First-principles data

Dy6O8(O2) (C2/m) was studied in DFT (r2SCAN), where its theoretical density equals 8.90 g/cc and its energy above the lowest-energy combination of other phases equals 54 meV atom⁻¹.